Simulation summary

When BaMgOS in Cmcm is calculated with DFT-PBEsol (remark: without LO-TO splitting), the highest optical phonon frequency at Γ is 662 cm-1.
When CrReO6 in P4/mmm (at 10 GPa) is calculated with DFT (LDA), the total density of states (TDOS) at E_F is 0.296 states/eV per atom.
We ran DFT-r2SCAN on HfTiNbN3 in Cmmm (remark: doubtful: it includes the strain energy of another functional's geometry) and found that its total-energy difference E − E(ordered I4mm) is 12.05 meV atom⁻¹.
We ran LAK on ScInAlN3 in P-3m1 (P-3m1 order with 17% unlike pairs) (remark: doubtful: it includes the strain energy of another functional's geometry) and found that its relative energy vs. the P-3m1 ordering with 33% heteroatomic pairs is -5.705 meV atom⁻¹.
We ran DFT-PBE on Co4AgCu3 in I4/mmm (+1.6% uniaxial strain along [001]) and found that its mean density of states in a window of roughly ±0.2 eV centred on E_F is 0.979 states/eV per atom, its near-E_F spin polarization is -70.51 %, its highest spin moment of any atom is 1.811 μ_B and its strain energy E_s is 0.730 meV atom⁻¹.
We ran DFT-r2SCAN on Ge2Si5C5 in Cm (P = 12 GPa) (remark: doubtful: the cells may differ in a second way, such as a distortion that only some of them made, so their differences needn't come from the stated change) and found that its mean density of states in a window of roughly ±0.4 eV centred on E_F is 0.236 states/eV per atom.
We ran PET-MAD-S 1.6+D3(BJ) (machine-learned potential) on NaBaZrBiO6 in F-43m (+1.2% biaxial strain in the (001) plane) and found that its strain energy E_s is 4.231 meV atom⁻¹ and its mean in-plane stress (negative in compression) is 3.895 GPa.
When Hg5Se4Te in I-4m2 (uniaxial [001] strain of -2%) is calculated with DFT-r2SCAN, the lattice parameter a is 4.488 Å, the unit-cell parameter c is 30.51 Å, the density is 7.818 g/cm³, the mean nearest-neighbor separation is 2.701 Å, the shortest Te–neighbor distance in the first coordination shell is 2.812 Å and the distance from tellurium to the furthest atom in its first coordination sphere is 2.812 Å.